La2Rh4NiPtB2 (I4/mmm) was studied in DFT (PBEsol), where its longitudinal acoustic velocity (polycrystalline average) equals 4.962 km s⁻¹, its aggregate shear-wave velocity VS equals 2.399 km s⁻¹ and its ΘD (elastic) equals 325.7 K.
HfIn6 (Fm-3m) was studied in MACE-MPA-0 (machine-learned potential), where its longitudinal acoustic velocity (polycrystalline average) equals 3.402 km s⁻¹, its aggregate shear-wave velocity VS equals 1.821 km s⁻¹ and its ΘD (elastic) equals 206.0 K.
Within SG4, Mg₂CdHgSSe₃ (Amm2) is found to have a longitudinal acoustic velocity (polycrystalline average) of 3.768 km s⁻¹, an aggregate shear-wave velocity VS of 1.712 km s⁻¹ and a ΘD (elastic) of 193.2 K.
InGa₃BAs₅ (Cm) was studied in PET-MAD-S 1.6 (machine-learned potential), where its longitudinal acoustic velocity (polycrystalline average) equals 4.872 km s⁻¹, its aggregate shear-wave velocity VS equals 2.866 km s⁻¹ and its ΘD (elastic) equals 339.1 K.
Within DFT (PBEsol), CuZn2Si (Pmm2) is found to have a longitudinal acoustic velocity (polycrystalline average) of 3.912 km s⁻¹, an aggregate shear-wave velocity VS of 1.178 km s⁻¹ and a ΘD (elastic) of 168.0 K.
HfTaNbMo3 (Cmm2) was studied in DFT (PBEsol), where its longitudinal acoustic velocity (polycrystalline average) equals 4.925 km s⁻¹, its aggregate shear-wave velocity VS equals 2.296 km s⁻¹ and its ΘD (elastic) equals 300.8 K.
Within PET-OMat-S (machine-learned potential), half-Heusler NaZnSb (F4̄3m) is found to have a longitudinal acoustic velocity (polycrystalline average) of 3.787 km s⁻¹, an aggregate shear-wave velocity VS of 2.207 km s⁻¹ and a ΘD (elastic) of 252.2 K.
Within PET-OMAD-S (machine-learned potential), SrCaAuP (F4̄3m) is found to have a longitudinal acoustic velocity (polycrystalline average) of 3.794 km s⁻¹, an aggregate shear-wave velocity VS of 2.091 km s⁻¹ and a ΘD (elastic) of 241.8 K.
Within DFT (PBEsol), Ta₆AgAu₃ (Amm2) is found to have a longitudinal acoustic velocity (polycrystalline average) of 4.234 km s⁻¹, an aggregate shear-wave velocity VS of 2.089 km s⁻¹ and a ΘD (elastic) of 270.4 K.
MgHf2Pt2 (Immm) was studied in DFT (PBEsol), where its longitudinal acoustic velocity (polycrystalline average) equals 4.071 km s⁻¹, its aggregate shear-wave velocity VS equals 1.963 km s⁻¹ and its ΘD (elastic) equals 249.1 K.
Experiment gives Nb (Im-3m) a longitudinal speed of sound of 5.06 km/s, a transverse speed of sound of 2092 m/s, or 2.092 km/s (293 K) and a Debye temperature of 275 K (bcc, calorimetric, approximate). Within PET-OMAD-S (machine-learned potential), Nb (Im-3m) is found to have a longitudinal acoustic velocity (polycrystalline average) of 4.486 km s⁻¹, an aggregate shear-wave velocity VS of 1.589 km s⁻¹ and a ΘD (elastic) of 206.8 K.
Within PET-OMAD-S (machine-learned potential), AgZnSn (F4̄3m) is found to have a longitudinal acoustic velocity (polycrystalline average) of 3.333 km s⁻¹, an aggregate shear-wave velocity VS of 1.177 km s⁻¹ and a ΘD (elastic) of 144.9 K.
Mg₃Hf₃Cu₃ZnIn₂ (Imm2) was studied in r2SCAN meta-GGA, where its longitudinal acoustic velocity (polycrystalline average) equals 4.239 km s⁻¹, its aggregate shear-wave velocity VS equals 2.243 km s⁻¹ and its ΘD (elastic) equals 285.6 K.
Within DFT (PBEsol), MgPb₄Te₃SSe (Cm) is found to have a longitudinal acoustic velocity (polycrystalline average) of 3.242 km s⁻¹, an aggregate shear-wave velocity VS of 1.785 km s⁻¹ and a ΘD (elastic) of 192.4 K.
Within PET-OMat-S (machine-learned potential), Au₇Cu (Fm3̄m) is found to have a longitudinal acoustic velocity (polycrystalline average) of 2.892 km s⁻¹, an aggregate shear-wave velocity VS of 0.786 km s⁻¹ and a ΘD (elastic) of 103.3 K.
Within DFT (PBEsol), Ta₄V₄AlSn₃ (P2/m) is found to have a longitudinal acoustic velocity (polycrystalline average) of 5.087 km s⁻¹, an aggregate shear-wave velocity VS of 2.690 km s⁻¹ and a ΘD (elastic) of 351.2 K.
Co₄Pd (Immm) was studied in DFT (PBEsol), where its longitudinal acoustic velocity (polycrystalline average) equals 6.021 km s⁻¹, its aggregate shear-wave velocity VS equals 3.200 km s⁻¹ and its ΘD (elastic) equals 473.3 K.
Within DFT (PBEsol), Ni₅Sn (Cmmm) is found to have a longitudinal acoustic velocity (polycrystalline average) of 5.558 km s⁻¹, an aggregate shear-wave velocity VS of 2.757 km s⁻¹ and a ΘD (elastic) of 405.4 K.
MoRu₃Al₂ (Cmmm) was studied in DFT (PBEsol), where its longitudinal acoustic velocity (polycrystalline average) equals 6.653 km s⁻¹, its aggregate shear-wave velocity VS equals 3.593 km s⁻¹ and its ΘD (elastic) equals 499.6 K.
Within DFT (PBEsol), LuSc₃In₄ (I4/mmm) is found to have a longitudinal acoustic velocity (polycrystalline average) of 4.069 km s⁻¹, an aggregate shear-wave velocity VS of 2.228 km s⁻¹ and a ΘD (elastic) of 263.3 K.
Within MACE-MPA-0 (machine-learned potential), ScHfRuCo (F-43m) is found to have a longitudinal acoustic velocity (polycrystalline average) of 5.096 km s⁻¹, an aggregate shear-wave velocity VS of 2.775 km s⁻¹ and a ΘD (elastic) of 364.9 K.
WMoNiAl (F4̄3m) was studied in PET-OMat-S (machine-learned potential), where its longitudinal acoustic velocity (polycrystalline average) equals 5.170 km s⁻¹, its aggregate shear-wave velocity VS equals 2.388 km s⁻¹ and its ΘD (elastic) equals 329.2 K.
YCuAg₃Zn₂ (Fmm2) was studied in DFT (PBEsol), where its longitudinal acoustic velocity (polycrystalline average) equals 4.076 km s⁻¹, its aggregate shear-wave velocity VS equals 1.817 km s⁻¹ and its ΘD (elastic) equals 238.7 K.
Within PET-OMAD-S (machine-learned potential), Sr₃NF₃ (Pm3̄m) is found to have a longitudinal acoustic velocity (polycrystalline average) of 5.597 km s⁻¹, an aggregate shear-wave velocity VS of 3.404 km s⁻¹ and a ΘD (elastic) of 419.6 K.